Computed values

anatase TiO2 with 2 Y for Ti and 1 W for Ti in 8 formula units, lowest arrangement found, stress-free, space group P1, the ideal anatase cell's axes a ≤ b | LDA (remark: the same calculation in r2SCAN+rVV10 missed its lab check; the anatase cell is partly reconstructed; the cell is polar, so this may be a frozen ferroelectric's response) | soft-mode share of the ionic permittivity along a 0.12
wurtzite AlN with In on 4.17% of the cation sites and Lu on 4.17% of the cation sites, stress-free, one quasi-random Al44In2Lu2N48 cell, lowest unconstrained path found for polarization reversal in 48 formula units | r²SCAN+rVV10 | volume per cation site (at the transition state) 21.92 Å³ | c/a ratio (at the transition state) 1.601 | calculated band gap (at the transition state) 3.7 eV
a Si vacancy near the interface of nitrided SiO2 on the polar faces of 4H-SiC, 1.3 Å into the 4H-SiC from interface 2, the C face, (000-1), of 4H-SiC against nitrided SiO2, at a site bonded to 2 C + 2 N | TASK (remark: one site in one model; the defect moves or rebonds away from this site; includes a wider rearrangement of the stack; not converged with the cell's size; the same calculation in HSE06 missed its lab check) | effective correlation energy U (charge +1) -0.41 eV | effective correlation energy U (charge 0) 0.92 eV
the reaction Rh(CH2CHCHCH2)(Cp)* → Rh(CH2CHCCH2)(Cp)* + H* on Rh(111) precovered with 5.7 NH per nm², 1.57 nm² cell | RPBE//rev-vdW-DF2 | energy of the transition state relative to the gas-phase reactant 3.09 eV | energy of the transition state less that on the clean surface, both relative to the gas 2.77 eV
substitutional N on an O site near the amorphous HfO2/amorphous InGa3Zn2O8 interface, distance to interface 1 = 1.1 Å, in a-HfO2, Hf coordination number 3 | HISS (remark: one site in one model; includes a wider rearrangement of the stack; not converged with the cell's size; the same calculation in HSE06 missed its lab check) | effective correlation energy U (charge +4) 0.93 eV | effective correlation energy U (charge +3) -0.11 eV | effective correlation energy U (charge +2) -0.32 eV | effective correlation energy U (charge +1) -0.11 eV | effective correlation energy U (charge 0) -0.11 eV
amorphous multicomponent oxide with In, Ga and Zn cations in a mole ratio of 3:2:1, O atom (neighbours Ga at 1.85 Å (which has 4 O), In at 2.15 Å (5 O), In at 2.28 Å (6 O)), pristine, quenched model 6 | LAK ΔSCF on r²SCAN geometries (remark: not checked against measurements; a learned potential made the glass) | core-level O 1s binding-energy shift (relative to its element's mean in the defect-free film) 0.04 eV
ZrSi2 [Cmcm], F migration by the interstitial mechanism | r²SCAN (remark: not checked against measurements) | migration barrier for diffusion within the (010) plane (without zero-point energy) 0.63 eV | migration barrier for diffusion within the (010) plane (with zero-point energy) 0.60 eV
HBr adsorbed on Al-terminated D023-ZrAl3(110) | rev-vdW-DF2 | Br-H bond length within the adsorbate 1.49 Å
α-cristobalite SiO2(101) with 4.9 Cl per nm², surface Si atom (bonded to 3 O, and to O of the adsorbate; 2.4 Å below the adsorbate-free surface's top heavy atom) beside reacted O3 (turned into ClO3 (with Cl from the slab, on Si)), coverage 0.61 per nm² | HSE06 ΔSCF on r²SCAN+rVV10 geometries (remark: its lab check passed, but had no case like this; other products may be lower) | core-level Si 2p3/2 binding energy (from the vacuum level of the adsorbate-free surface, calibrated to one measured line) 109.03 eV | core-level Si 2p3/2 binding-energy shift (relative to the substrate's own line) -0.04 eV
niobium nitride [P-6m2, No. 187], zinc-on-nitrogen substitution, Δμi ≤ 0 and vacancy E_f ≥ 0 as the only bounds on the rich limits, no limits from other compounds | PBEsol on r²SCAN geometries (remark: not checked against measurements) | solution energy (Nb-rich, Zn from bulk Zn) 5.85 eV | solution energy (N-rich, Zn from bulk Zn) 8.51 eV
ruthenium [Fm-3m, No. 225], S_Ru at the (111) intrinsic stacking fault, relative to the bulk site | RPBE on rescaled r²SCAN geometries (VASP) (remark: not checked against measurements; the reference site may not be converged; a lower structure may be missing) | site energy (1.1 Å from the fault's middle, in hexagonal stacking) 0.475 eV | site energy (3.2 Å from the fault's middle, in cubic stacking) 0.160 eV | site energy (5.4 Å from the fault's middle, in cubic stacking) 0.001 eV
(001)-oriented anatase TiO2/SnO2 superlattice, alternating 5 and 1 cation layers, stress-free, space group I-4m2, axes of the ideal anatase cell with a ≤ b | PBEsol on r²SCAN+rVV10 geometries (remark: not checked against measurements) | mean Born effective charge of Ti along a 6.51 e | mean Born effective charge of Ti along b 6.51 e | mean Born effective charge of Ti along c 5.39 e | mean Born effective charge of Sn along a 3.98 e | mean Born effective charge of Sn along b 3.98 e | mean Born effective charge of Sn along c 5.40 e
silver, silver-vacancy-assisted migration of silver-site vanadium, path: the lowest for long-range travel | PBEsol | migration barrier 0.89 eV
thermal atomic layer deposition of Mo3Si from MoF6 followed by SiH3N(CH3)2 on the Si-terminated Mo3Si(110) surface, doses: 10 Pa for 2 s then 100 Pa for 10 s, with 5 s purges | a mean-field microkinetic model on r²SCAN+rVV10//rev-vdW-DF2 (worse than guessing on published processes) (remark: this model missed its lab check; some by-products' volatility is assumed; saturation is unsure, as dense layers rebuild the surface; self-limited growth, off the film's composition, with solid C favoured) | net Mo growth per cycle (200 °C) 2.6 atoms/nm² | net Si growth per cycle (200 °C) 5.2 atoms/nm²
La2O3 (amorphous), reaction La-O + NH3 → La-NH2 + H-O of one molecule with one La-O bond, at one 3.6 Å bond picked for a low transition state and for a low product, with the attacked La bonded to 6 O, and the leaving O to 4 La at angles of 75°, 89°, 133° and 148° to the bond, before the molecule comes | r²SCAN+rVV10 (remark: a learned potential made the glass) | Bader charge of the attacked La 2.09 e | Bader charge of the leaving O -1.40 e
gas-phase dissociative ionization e⁻ + GaMe2(NEtMe) → GaMe(NEtMe) + CH3⁺ + 2 e⁻ | CCSD(T)//ωB97X-D3(BJ) (remark: not checked against measurements) | thermochemical threshold energy at 0 K 13.13 eV
structurally reorganized variant of NH2- and NH-bearing amorphous Si3N4, one impact of a neutral 25 eV Ne atom, incident along the normal, aimed at a point 0.1 Å from the highest Si atom, on a line that passes 0.60 Å from H 0.7 Å above the top and 0.66 Å from N at the top, slab at 0 K | RPBE on r²SCAN geometries (remark: not checked against measurements; a longer run might end differently; one trajectory, not a mean; a learned potential made the glass) | lasting energy change (of the relaxed slab and whatever left it, at rest, over the untouched slab and the free projectile) 6.22 eV
diffusion of ruthenium along a Σ7 (321)[-111] symmetrical tilt grain boundary in face-centered cubic iridium | r²SCAN (remark: this method missed its lab check) | migration barrier of the pair of substitutional Ru and a vacancy on Ir sites (along [-111]) 1.46 eV | migration barrier of the pair of substitutional Ru and a vacancy on Ir sites (along [1-45]) 1.48 eV
the reactant complex of the gas-phase protolysis MoF5 + N2H4 → Mo(NH2NH)F4 + HF, doublet | r²SCAN-D4//ωB97X-D3(BJ) (remark: not checked against measurements) | enthalpy at 298 K relative to the separated reactants -144.2 kJ/mol
H interstitial close to the Ge(001)/Al2O3 interface, 6.8 Å into the Ge from interface 2, the lower (001) face of Ge against Al2O3, bonded to 2 Ge at charge +1, bonded to 1 Ge at charge -1, Fermi level at the VBM of Ge, against H2 molecules | HISS (remark: one site in one model; not converged with the cell's size; not checked against measurements) | formation energy (charge 0) 1.72 eV
bixbyite indium oxide [Ia-3, No. 206], zinc-on-indium substitution paired with interstitial hydrogen, In sublattice position coordinated by 6 O atoms, mean separation 2.19 Å, total spin magnetization 1 μB (charge state +1), 0 μB (charge state 0), metastable state of the 0 defect | HSE06 | mass-weighted displacement ΔQ between the charge states (+1/0) 3.14 amu^½ Å | largest displacement of an atom between the charge states (+1/0) 0.26 Å
NbC [Fm-3m], interstitial Ga | optB86b-vdW on r²SCAN geometries (remark: not checked against measurements; it pushes an atom of C off its site) | solution energy (against bulk Ga) 7.39 eV
zinc-blende ZnSe [F-43m], Li on Zn's site next to interstitial H, charge 0, C3v symmetry, atom: the defect's H, with 1 Se as neighbours | r²SCAN (remark: the cell may be too small) | single-atom (Einstein) wavenumber (stiffest axis, with all other atoms held) 2376 cm-1 | single-atom (Einstein) wavenumber (middle axis, with all other atoms held) 397 cm-1 | single-atom (Einstein) wavenumber (softest axis, with all other atoms held) 395 cm-1
HfZrO4 [Pc], Ga on Hf's site next to Sr on Hf's site, polar orthorhombic phase, Hf and Zr in alternate (001) planes, charge -3, atom: O with 1 Ga at 1.89 Å, 1 Zr at 2.00 Å and 1 Sr at 2.35 Å, 1.9 Å from the defect | HSE06 ΔSCF on r²SCAN geometries (remark: such values missed their lab check) | core-level O 1s binding-energy shift (relative to the same site in the perfect crystal) -0.85 eV | core-level O 1s binding-energy shift (relative to the mean over O's sites in the perfect crystal) -1.09 eV
(110) CuCl surface, reaction Cu(OiPr)* → Cu vacancy + Cu(OiPr)(g) at a top Cu atom (originally bonded to 3 Cl), cell area 1.60 nm² | ωB97M-V//r²SCAN+rVV10 (remark: not checked against measurements; the whole slab distorted, so it may not be the real surface) | desorption energy of the etch product 3.36 eV
Hf2Si2O5N2 (amorphous), reaction Hf-N + HCl → Hf-Cl + H-N of one molecule with one Hf-N bond, at one 2.17 Å bond picked as typical, with the attacked Hf bonded to 3 N and 5 O, and the leaving N to 1 Si and 3 Hf at angles of 90°, 109° and 125° to the bond | r²SCAN on r²SCAN+rVV10 geometries (remark: the same calculation in r2SCAN+rVV10 missed its lab check on reaction energies; a learned potential made the glass; other bonds change too; the search is unsure in glasses with a metal; the molecule falls apart with no barrier; the attacked bond doesn't fully break) | reaction energy (from the free gas and the empty glass, negative if favourable) 1.85 eV
isolated Sn adatom at a close-packed step edge of Mo(110) | transition-state theory on PBEsol with r²SCAN+rVV10's prefactor (remark: the same calculation in r2SCAN+rVV10 missed its lab check on barriers) | rate per path of hopping on the terrace (25 °C) 91000 s⁻¹ | rate per path of hopping on the terrace (100 °C) 2.7e+06 s⁻¹ | rate per path of hopping on the terrace (250 °C) 1.3e+08 s⁻¹ | rate per path of hopping on the terrace (400 °C) 1.1e+09 s⁻¹
aluminum nitride, carbon-on-nitrogen substitution, charge state +5, off-site C (interstitial–vacancy-like), free-carrier scattering neglected, directionally averaged | r²SCAN + T-matrix and Boltzmann transport (remark: this method missed its lab check on dopants that give free carriers; the defect's scattering is probably a little low) | lattice thermal conductivity at 300 K (1e17 defects/cm³) 343 W/(m K) | lattice thermal conductivity at 300 K (1e18 defects/cm³) 326 W/(m K) | lattice thermal conductivity at 300 K (1e19 defects/cm³) 237 W/(m K) | lattice thermal conductivity at 300 K (1e20 defects/cm³) 97.6 W/(m K)
gas-phase dissociative ionization e⁻ + Cr(CO)4(SMe2) → Cr(CO)4 + Me2S⁺ + 2 e⁻ | r²SCAN-D4//ωB97X-D3(BJ) (remark: not checked against measurements) | thermochemical threshold energy at 0 K 10.00 eV
perovskite BaTiO3 with 2 Pb for Ba in 8 formula units, one quasi-random cell, stress-free, space group Cm, pseudocubic axes a ≤ b ≤ c, single domain at 0 K and fixed strain | r²SCAN+rVV10 with PBEsol's Born charges and ε∞ (remark: this method missed its lab check; the cell is polar, so this may be a frozen ferroelectric's response) | mean static permittivity 119 | static permittivity along a 159 | static permittivity along b 159 | static permittivity along c 41.0
monolayer Ga2Se2Te in the α-In2Se3 structure with atomic sequence Se–Ga–Se–Ga–Te from bottom to top, relative to the polar form with its fourfold metal at the bottom, AbCaB form (both metals sixfold, middle anion centred), on the polar lattice | LDA (remark: not checked against measurements; rough, as the gap is nearly or fully closed; the gap closes away from the polar form, so it's sensitive to the k-mesh) | energy relative to the polar form 331.40 meV per 5-atom cell
ferroelectric Pca2_1 Hf0.5Zr0.5O2(001) film sandwiched between Mo(110) electrodes under short-circuit conditions, 8 cation planes thick, ordered alloy, bcc Mo strained to fit the film, abrupt single-domain model, polarization counted from cubic fluorite, with Mo in place of all the outermost cations and 1 O added for each outermost cation at its top interface, at the top electrode | spin-polarized r²SCAN+rVV10 on geometries relaxed without spin (remark: the same calculation in r2SCAN+rVV10 missed its lab check; sensitive to spin; includes any change in the interface's bonding) | change in the electron barrier on polarization switching (pointing away from the electrode minus toward it) 0.52 eV